Q: What does r²SCAN+rVV10 give for an inhibitor layer of (dimethylamino)trimethylsilane (bound by SiMe3(NMe2) → SiC5H14N* + ½ H2) on bare Ru(0001) surface (1.57 nm² cell, 0.6 molecules per nm²)?
A: The work function is 4.13 eV.

Task: estimate the r²SCAN+rVV10 result for Pd grown pseudomorphically on Ir(110) (2 monolayers).
Answer: work function 4.68 eV, minimum first-layer–substrate Ir distance 2.73 Å, atoms-in-molecules (AIM) charge per atom of the first layer 0.01 e, top-layer spin magnetic moment per atom (Hirshfeld, absolute value) 0.00 Bohr magnetons and top-layer d-band center, εd − EF -1.90 eV

Task: estimate the RPBE on rescaled r²SCAN geometries result for an isolated 2.34 nm thick (001) slab of titanium disilicide (Fddd) (with a the shortest axis and c the longest, 11 atomic layers) (remark: this method missed its lab check on elements' work functions).
Answer: work function 3.51 eV

Task: estimate the rev-vdW-DF2 result for adsorbed AlF on the (111) surface of rhodium (1.01 nm² cell) (remark: lies above a mixture of thinner and denser layers in rev-vdW-DF2).
Answer: electron work function at a surface coverage of 4.0 nm⁻² 4.83 eV, q_Bader per adsorbate (average, 4.0 nm⁻²) 1.19 e, electron work function at a surface coverage of 6.0 nm⁻² 5.59 eV, q_Bader per adsorbate (average, 6.0 nm⁻²) 1.19 e, electron work function at a surface coverage of 9.9 nm⁻² 4.93 eV and q_Bader per adsorbate (average, 9.9 nm⁻²) 1.18 e